Simulation summary

LAK on r2SCAN geometries gives a Ga atom (neighbours O at 1.86, 1.87, 1.90 and 1.91 Å; nearest metal Ga at 2.87 Å; 2.28 Å from the defect) at an O vacancy (charge +2; the missing O was bonded to 2 Ga and 1 Zn; nearest metals Ga at 2.0 Å, Ga at 2.3 Å, Zn at 2.5 Å, Ga at 3.1 Å and Ga at 3.4 Å) in amorphous GaZnO_x (Ga/Zn = 2/1) (remark: such values missed their lab check; a learned potential made the glass; includes a lasting rearrangement of the glass) a nuclear quadrupole coupling constant C_Q of ⁷¹Ga of -18.8 MHz and an asymmetry parameter of the nuclear quadrupole interaction of 0.60.
HSE06 on r2SCAN geometries gives a Ga atom (bonded to 4 O; 3.36 Å from the defect) at an O vacancy holding one H (charge +1; as H on metal; the missing O was bonded to 3 Ga; nearest metals Ga at 1.9 Å, Ga at 1.9 Å, Ga at 2.2 Å, Ga at 3.2 Å and Ga at 3.4 Å) in amorphous Ga2O3 (remark: such values missed their lab check; a learned potential made the glass) a nuclear quadrupole coupling constant C_Q of ⁷¹Ga of 21.7 MHz.
HSE06 on r2SCAN geometries gives a Ga atom (neighbours O at 1.83, 1.84 and 1.85 Å; H at 1.65 Å; nearest metal Zn at 3.05 Å; 1.65 Å from the defect) at an O vacancy holding one H (charge -1; as H on metal; the missing O was bonded to 1 In and 2 Ga; nearest metals Ga at 1.9 Å, Ga at 1.9 Å, Zn at 3.0 Å, Ga at 3.1 Å and Ga at 3.2 Å) in amorphous In-Ga-Zn-O (In:Ga:Zn = 1:2:1) (remark: such values missed their lab check; a learned potential made the glass; it may ionize in a larger cell; metals trap two of the electrons, and in HSE06 such forms are almost never as stable as charge +1; includes a lasting rearrangement of the glass) a nuclear quadrupole coupling constant C_Q of ⁷¹Ga of 11.2 MHz and an asymmetry parameter of the nuclear quadrupole interaction of 0.52.
LAK on r2SCAN geometries gives a Ga atom (neighbours O at 1.83, 1.87 and 1.95 Å; H at 1.53 Å; nearest metal Zn at 2.78 Å; 1.53 Å from the defect) at an O vacancy with one H 3.1 Å away (charge -1; as H on metal; the missing O was bonded to 1 Ga and 2 Zn; the metals nearest to the vacant site are Zn at 1.6 Å, Ga at 1.6 Å, Zn at 2.2 Å, Zn at 2.6 Å and In at 3.3 Å) in amorphous In-Ga-Zn-O (In:Ga:Zn = 2:1:1) (remark: such values missed their lab check; a learned potential made the glass; the structure isn't a minimum in HSE06; it may ionize in a larger cell; metals trap two of the electrons, and in HSE06 such forms are almost never as stable as charge +1; the sign means little, as η is near 1) a nuclear quadrupole coupling constant C_Q of ⁷¹Ga of 27.9 MHz and an asymmetry parameter of the nuclear quadrupole interaction of 0.97.
HSE06 on r2SCAN geometries gives a Ga atom (bonded to 5 O at 1.88 to 2.01 Å) in amorphous InGaO_x (In/Ga = 1/5) (quenched, defect-free, sample ID 8) (remark: such values missed their lab check; a learned potential made the glass; the sign means little, as η is near 1) a nuclear quadrupole coupling constant C_Q of ⁷¹Ga of 13.3 MHz.
HSE06 on r2SCAN geometries predicts that a Ga atom (with a share of the trapped electrons; neighbours O at 1.88, 1.88 and 1.91 Å; nearest metal In at 2.58 Å; 3.11 Å from the defect) at an O vacancy holding one H (charge -1; as H on metal; the missing O was bonded to 3 In; nearest metals In at 1.8 Å, In at 2.3 Å, In at 2.5 Å, Zn at 2.9 Å and Ga at 3.0 Å) in amorphous In-Ga-Zn-O (In:Ga:Zn = 2:3:1) (remark: such values missed their lab check; a learned potential made the glass; metals trap two of the electrons, and in HSE06 such forms are almost never as stable as charge +1) has a nuclear quadrupole coupling constant C_Q of ⁷¹Ga of -9.6 MHz and an asymmetry parameter of the nuclear quadrupole interaction of 0.86.
DFT (r2SCAN) gives a Ga atom (bonded to 4 O; 3.81 Å from the defect) at an O vacancy (charge 0; the missing O was bonded to 2 Ga and 1 Zn; nearest metals Ga at 1.6 Å, Ga at 1.6 Å, Zn at 2.3 Å, Ga at 2.9 Å and Ga at 3.2 Å) in amorphous GaZnO_x (Ga/Zn = 5/1) (remark: such values missed their lab check; a learned potential made the glass) a nuclear quadrupole coupling constant C_Q of ⁷¹Ga of 25.1 MHz and an asymmetry parameter of the nuclear quadrupole interaction of 0.61.
HSE06 on r2SCAN geometries predicts that a Ga atom (bonded to 5 O; to 4 O without the defect; 3.76 Å from the defect) at interstitial H (charge -1; as H on metal; nearest metals Zn at 1.7 Å, In at 1.8 Å, In at 2.6 Å, In at 3.3 Å and Ga at 3.7 Å) in amorphous In-Ga-Zn-O (In:Ga:Zn = 3:2:1) (remark: such values missed their lab check; a learned potential made the glass; usually not the lowest form at this charge; the sign means little, as η is near 1) has a nuclear quadrupole coupling constant C_Q of ⁷¹Ga of -18.3 MHz.
DFT (r2SCAN) predicts that a Ga atom (bonded to 4 O; 2.96 Å from the defect) at an O vacancy holding one H (charge -1; as H on metal; the missing O was bonded to 1 In and 3 Zn; nearest metals In at 1.6 Å, Zn at 2.0 Å, Zn at 2.0 Å, Zn at 2.2 Å and Zn at 3.1 Å) in amorphous In-Ga-Zn-O (In:Ga:Zn = 2:1:3) (remark: such values missed their lab check; a learned potential made the glass; it may ionize in a larger cell; metals trap two of the electrons, and in HSE06 such forms are almost never as stable as charge +1) has a nuclear quadrupole coupling constant C_Q of ⁷¹Ga of -15.7 MHz and an asymmetry parameter of the nuclear quadrupole interaction of 0.70.
LAK on r2SCAN geometries gives a Ga atom (bonded to 5 O; 3.59 Å from the defect) at an O vacancy (charge +2; the missing O was bonded to 1 In, 1 Ga and 1 Zn; nearest metals Ga at 2.4 Å, In at 2.5 Å, Zn at 2.6 Å, Ga at 2.8 Å and Zn at 3.3 Å) in reduced-density amorphous InGaZnO₄ (ρ = 5.24 g cm⁻³) (remark: such values missed their lab check; a learned potential made the glass) a nuclear quadrupole coupling constant C_Q of ⁷¹Ga of -18.7 MHz.
HSE06 on r2SCAN geometries predicts that a Ga atom (bonded to 4 O; 3.95 Å from the defect) at an O vacancy (charge 0; the missing O was bonded to 1 Ga and 3 Zn; nearest metals Ga at 1.4 Å, Zn at 1.7 Å, Zn at 2.0 Å, Zn at 2.3 Å and Zn at 3.4 Å) in amorphous GaZnO_x (Ga/Zn = 1/5) (remark: such values missed their lab check; a learned potential made the glass) has a nuclear quadrupole coupling constant C_Q of ⁷¹Ga of 15.6 MHz.
LAK on r2SCAN geometries predicts that a Ga atom (with a share of the trapped electrons; neighbours O at 1.86, 1.88 and 1.96 Å; nearest metal In at 2.78 Å; 1.81 Å from the defect) at an O vacancy (charge 0; the missing O was bonded to 2 In and 1 Ga; nearest metals In at 1.7 Å, Ga at 1.8 Å, In at 2.6 Å, Zn at 3.7 Å and Ga at 3.8 Å) in amorphous In-Ga-Zn-O (In:Ga:Zn = 10:1:1) (remark: such values missed their lab check; a learned potential made the glass) has a nuclear quadrupole coupling constant C_Q of ⁷¹Ga of 17.0 MHz and an asymmetry parameter of the nuclear quadrupole interaction of 0.47.
HSE06 on r2SCAN geometries predicts that a Ga atom (bonded to 4 O; 2.50 Å from the defect) at interstitial H (charge -1; as a hydroxyl; nearest metals Zn at 2.4 Å, Ga at 2.5 Å, Ga at 2.6 Å, Zn at 2.6 Å and Ga at 2.9 Å) in amorphous GaZnO_x (Ga/Zn = 1/1) (remark: such values missed their lab check; a learned potential made the glass; metals trap two of the electrons; the sign means little, as η is near 1) has a nuclear quadrupole coupling constant C_Q of ⁷¹Ga of 18.9 MHz.
HSE06 on r2SCAN geometries gives a Ga atom (bonded to 4 O; 3.90 Å from the defect) at an O vacancy holding one H (charge +1; as H on metal; the missing O was bonded to 4 In; nearest metals In at 2.1 Å, In at 2.2 Å, In at 2.6 Å, In at 2.6 Å and In at 3.7 Å) in amorphous In-Ga-Zn-O (In:Ga:Zn = 3:1:1) (remark: such values missed their lab check; a learned potential made the glass; the sign means little, as η is near 1) a nuclear quadrupole coupling constant C_Q of ⁷¹Ga of -26.0 MHz.
DFT (r2SCAN) gives a Ga atom (bonded to 4 O at 1.78 to 1.93 Å) in amorphous InGaO_x (In/Ga = 1/2) (quenched, defect-free, sample ID 4) (remark: such values missed their lab check; a learned potential made the glass) a nuclear quadrupole coupling constant C_Q of ⁷¹Ga of 20.5 MHz and an asymmetry parameter of the nuclear quadrupole interaction of 0.75.
LAK on r2SCAN geometries gives a Ga atom (bonded to 5 O; 3.52 Å from the defect) at an O vacancy (charge +2; the missing O was bonded to 1 In, 2 Ga and 1 Zn; nearest metals Ga at 1.9 Å, Zn at 2.2 Å, In at 2.3 Å, Ga at 2.4 Å and Ga at 3.5 Å) in amorphous In-Ga-Zn-O (In:Ga:Zn = 1:4:1) (remark: such values missed their lab check; a learned potential made the glass; includes a lasting rearrangement of the glass) a nuclear quadrupole coupling constant C_Q of ⁷¹Ga of 24.5 MHz.
HSE06 on r2SCAN geometries predicts that a Ga atom (bonded to 4 O at 1.84 to 1.92 Å) in amorphous InGaO_x (In/Ga = 1/1) (quenched, defect-free, sample ID 6) (remark: such values missed their lab check; a learned potential made the glass) has a nuclear quadrupole coupling constant C_Q of ⁷¹Ga of -13.8 MHz.
HSE06 on r2SCAN geometries predicts that a Ga atom (bonded to 5 O; 3.63 Å from the defect) at an O vacancy with one H 2.1 Å away (charge -1; as H on metal; the missing O was bonded to 1 In, 1 Ga and 1 Zn; the metals nearest to the vacant site are Zn at 1.5 Å, Ga at 1.6 Å, In at 2.4 Å, Ga at 3.1 Å and Zn at 3.3 Å) in amorphous In-Ga-Zn-O (In:Ga:Zn = 1:3:2) (remark: such values missed their lab check; a learned potential made the glass; the structure isn't a minimum in HSE06; metals trap two of the electrons, and in HSE06 such forms are almost never as stable as charge +1) has a nuclear quadrupole coupling constant C_Q of ⁷¹Ga of -24.3 MHz.
DFT (r2SCAN) gives a Ga atom (bonded to 4 O at 1.84 to 1.88 Å) in amorphous In-Ga-Zn-O (In:Ga:Zn = 5:1:3) (quenched, defect-free, sample ID 5) (remark: such values missed their lab check; a learned potential made the glass) a nuclear quadrupole coupling constant C_Q of ⁷¹Ga of 8.7 MHz and an asymmetry parameter of the nuclear quadrupole interaction of 0.89.
DFT (r2SCAN) predicts that a Ga atom (bonded to 4 O; 3.50 Å from the defect) at interstitial H (charge -1; as a hydroxyl; nearest metals Ga at 2.3 Å, In at 2.6 Å, In at 2.8 Å, Ga at 3.0 Å and In at 3.3 Å) in amorphous InGaO_x (In/Ga = 3/1) (remark: such values missed their lab check; a learned potential made the glass; the structure isn't a minimum in HSE06; it may ionize in a larger cell; metals trap two of the electrons, and in HSE06 such forms are almost never as stable as charge +1; includes a lasting rearrangement of the glass) has a nuclear quadrupole coupling constant C_Q of ⁷¹Ga of -11.3 MHz and an asymmetry parameter of the nuclear quadrupole interaction of 0.39.
DFT (r2SCAN) gives a Ga atom (bonded to 4 O at 1.83 to 1.87 Å) in amorphous In-Ga-Zn-O (In:Ga:Zn = 2:1:2) (quenched, defect-free, sample ID 7) (remark: such values missed their lab check; a learned potential made the glass) a nuclear quadrupole coupling constant C_Q of ⁷¹Ga of -10.2 MHz and an asymmetry parameter of the nuclear quadrupole interaction of 0.75.
HSE06 on r2SCAN geometries predicts that a Ga atom (bonded to 4 O; to 5 O without the defect; 2.51 Å from the defect) at an O vacancy with one H 2.8 Å away (charge -1; as H on metal; the missing O was bonded to 3 Ga; the metals nearest to the vacant site are Ga at 1.5 Å, Ga at 1.6 Å, Ga at 2.5 Å, Zn at 3.3 Å and Zn at 3.7 Å) in amorphous GaZnO_x (Ga/Zn = 1/2) (remark: such values missed their lab check; a learned potential made the glass; metals trap two of the electrons, and in HSE06 such forms are almost never as stable as charge +1) has a nuclear quadrupole coupling constant C_Q of ⁷¹Ga of -21.8 MHz.